Calculated properties

We ran rev-vdW-DF2 on RhNiAs₂Se₆ (No. 5) and found that its mean distance from Ni to its 6 nearest neighbours is 2.435 Å and its mean distance from Rh to its 6 nearest neighbours is 2.485 Å.